First-principles data

wurtzite gallium(III) nitride, complex formed by an O-for-N substitution and a N vacancy defect, net spin 1 μB at charge +1 and 0 μB at charge 0
functional: r²SCAN
remark: this method missed its lab check
(+/0) level relative to the valence band maximum: 1.97 eV
(+/0) level's depth below the conduction band minimum: 0.39 eV

an extra Ni atom in amorphous SiOCN with 11% H, mean over cells' lowest sites
functional: PBEsol on r2SCAN geometries
remark: not checked against measurements; the glass is a bond-switching model; this method may prefer other sites
(0/−) level relative to the valence band maximum: 3.59 eV

HfSiO4 (I41/amd), F on O's site next to La on Hf's site, in its lowest form at each charge
functional: HSE
remark: not checked against measurements
(+/0) level relative to the valence band maximum: 0.29 eV
pressure coefficient of the energy separation from the VBM up to the (+1/0) level: -6 meV/GPa
pressure dependence of the (+1/0) level depth below E_C, d(E_C − E_T)/dP: 31 meV/GPa

luzonite Ga0.75Al0.25As (P-43m, #215), interstitial Fe, an ordered alloy
functional: HSE
remark: a lower state may be missing; less sure for a partly filled d or f shell; this method missed its lab check
(+/0) level relative to the valence band maximum: 1.59 eV
(+/0) level's depth below the conduction band minimum: 0.08 eV

4H-silicon carbide (P6_3mc, #186), complex formed by a Sc-for-Si substitution and Si on the C site, in its lowest form at each charge
functional: r²SCAN
remark: its two charges lie on unlike sites or axes; not checked against measurements
(+/0) level relative to the valence band maximum: 0.39 eV
pressure coefficient of the energy separation from the VBM up to the (+1/0) level: 32 meV/GPa
pressure dependence of the (+1/0) level depth below E_C, d(E_C − E_T)/dP: -29 meV/GPa

BiSbTe3 (P2/m), interstitial O, an ordered alloy
functional: r2SCAN+rVV10 with HSE06 band edges
remark: an unsure finite-size correction; a lower state may be missing; spin-orbit coupling matters here, and is left out; this method missed its lab check
(0/2−) level relative to the valence band maximum: 0.27 eV
(0/2−) level's depth below the conduction band minimum: 0.34 eV

ordered Ga0.25Al0.75P (P-43m, #215), interstitial Ru, an ordered alloy
functional: r2SCAN with HSE06 band edges
remark: a lower state may be missing; less sure for a partly filled d or f shell
(2+/+) level relative to the valence band maximum: 0.81 eV
(2+/+) level's depth below the conduction band minimum: 1.50 eV
(+/0) level relative to the valence band maximum: 1.31 eV
(+/0) level's depth below the conduction band minimum: 1.00 eV

paraguanajuatite (bismuth triselenide), interstitial Si
functional: r2SCAN+rVV10 with HSE06 band edges
remark: a lower state may be missing; spin-orbit coupling matters here, and is left out; this method missed its lab check
(4+/2+) level relative to the valence band maximum: 0.55 eV
(4+/2+) level's depth below the conduction band minimum: 0.26 eV

zinc-blende GaP (F-43m), Zr on Ga's site, net spin 0 μB at charge +1 and 1 μB at charge 0
functional: HSE
(+/0) level relative to the valence band maximum: 1.30 eV
(+/0) level's depth below the conduction band minimum: 0.96 eV

sphalerite-type cadmium telluride, As-for-Cd substitution
functional: r2SCAN+rVV10 with HSE06 band edges + a polaron self-interaction correction
remark: spin-orbit coupling matters here, and is left out
(+/0) level relative to the valence band maximum: 1.10 eV
(+/0) level's depth below the conduction band minimum: 0.48 eV

hafnium dioxide (Pca2_1, #29), complex formed by a F-for-O substitution and a Sc-for-Hf substitution, in its lowest form at each charge
functional: HSE
remark: not checked against measurements
(0/2−) level relative to the valence band maximum: 5.65 eV
pressure coefficient of the energy separation from the VBM up to the (0/-2) level: 15 meV/GPa
pressure dependence of the (0/-2) level depth below E_C, d(E_C − E_T)/dP: -6 meV/GPa

ferroelectric LN (R3c, #161), interstitial Fe
functional: HSE
remark: a lower state may be missing; a less sure level; less sure for a partly filled d or f shell; the host's gap is unsure; the guest may have taken a host atom's site; this method missed its lab check
(3+/2+) level relative to the valence band maximum: 3.15 eV
(3+/2+) level's depth below the conduction band minimum: 1.98 eV
(2+/+) level relative to the valence band maximum: 4.45 eV
(2+/+) level's depth below the conduction band minimum: 0.68 eV

wurtzite zinc(II) oxide (P6_3mc, #186), complex formed by an In-for-Zn substitution and a Zn vacancy defect, net spin 1 μB at charge 0 and 0 μB at charge -1
functional: HSE
(0/−) level relative to the valence band maximum: 0.81 eV
(0/−) level's depth below the conduction band minimum: 1.73 eV

diamond cubic silicon (Fd-3m, #227), complex formed by a substitutional Ge dopant and a native Si interstitial, net spin 1 μB at charge +1 and 0 μB at charge 0, in a metastable form at charge +1
functional: HSE
remark: it has rearranged away from the named sites; one charge is never the lowest (negative U)
(+/0) level relative to the valence band maximum: 0.29 eV
(+/0) level's depth below the conduction band minimum: 0.84 eV

rutile germanium oxide (P4_2/mnm, #136), Rh-for-Ge substitution, net spin 2 μB at charge +1 and 1 μB at charge 0
functional: HSE
(+/0) level relative to the valence band maximum: 0.68 eV
(+/0) level's depth below the conduction band minimum: 3.09 eV

InGaZnO4 (P2/m), Al on Ga's site next to a vacancy of Ga, with its cations ordered, net spin 0 μB at charge -1 and 1 μB at charge -2, in a metastable form at charge -1
functional: DD-r2SCAN
remark: one charge is never the lowest (negative U); a lower electronic state was found
(−/2−) level relative to the valence band maximum: 0.18 eV
(−/2−) level's depth below the conduction band minimum: 3.91 eV

wurtzite aluminum nitride, complex formed by a Ca-for-Al substitution and interstitial H, in its lowest form at each charge
functional: DD-r2SCAN
remark: not checked against measurements
(+/0) level relative to the valence band maximum: 1.04 eV
pressure coefficient of the energy separation from the VBM up to the (+1/0) level: -1 meV/GPa
pressure dependence of the (+1/0) level depth below E_C, d(E_C − E_T)/dP: 45 meV/GPa

Mg3CdTe4 (P-43m), Ru on Cd's site, an ordered alloy
functional: G0W0 from r2SCAN + r2SCAN+rVV10 relaxation energies
remark: spin-orbit coupling matters here, and is left out; less sure for a partly filled d or f shell; the host's gap may be too narrow; not converged with the cell's size; not checked against measurements
(2+/+) level relative to the valence band maximum: 0.70 eV

W atom at an interstitial site inside a suspended 2H-WTe2 monolayer
functional: HSE
remark: a charge is only barely stable; such values missed their lab check
(0/−) level relative to the valence band maximum: 1.38 eV
(0/−) level's depth below the conduction band minimum: 0.15 eV
Fermi-level position of the 0/-1 charge-state transition, with the vacuum level as zero: -3.62 eV

Al4Sb3As (P-43m), Si on Al's site, an ordered alloy
functional: r2SCAN+rVV10 with HSE06 band edges + a hydrogenic model with r2SCAN's band mass
remark: spin-orbit coupling matters here, and is left out; this method missed its lab check
(+/0) level relative to the valence band maximum: 1.40 eV
(+/0) level's depth below the conduction band minimum: 0.02 eV

ordered Ga0.75Al0.25P (P-43m, #215), W-for-Al substitution, an ordered alloy
functional: G0W0 from r2SCAN + r2SCAN relaxation energies
remark: spin-orbit coupling matters here, and is left out; less sure for a partly filled d or f shell; not converged with the cell's size; not checked against measurements
(0/−) level relative to the valence band maximum: 1.82 eV

Al7BN8 (Cm), Ag on Al's site, an ordered alloy, on the 4b site with 4 N neighbours at a mean 1.90 Å
functional: r2SCAN with HSE06 band edges
remark: less sure for a partly filled d or f shell; an unsure finite-size correction; may be too deep; the host's gap may be too narrow
(3+/2+) level relative to the valence band maximum: 0.53 eV
(3+/2+) level's depth below the conduction band minimum: 4.56 eV

zinc-blende GaSb (F-43m), Cr on Ga's site, net spin 3 μB at charge 0 and 4 μB at charge -1
functional: DD-r2SCAN
remark: may be a broken-symmetry spin state
(0/−) level relative to the valence band maximum: 0.34 eV
(0/−) level's depth below the conduction band minimum: 0.37 eV

ordered Mg0.5Zn0.5O (Pmc2_1, #26), C-for-O substitution, an ordered alloy, on the 2a site with 2 Mg + 2 Zn neighbours at a mean 1.98 Å
functional: HSE
remark: a charge may not be stable; the host's gap may be too narrow
(4+/3+) level relative to the valence band maximum: 1.61 eV
(4+/3+) level's depth below the conduction band minimum: 2.25 eV
(3+/2+) level relative to the valence band maximum: 1.75 eV
(3+/2+) level's depth below the conduction band minimum: 2.12 eV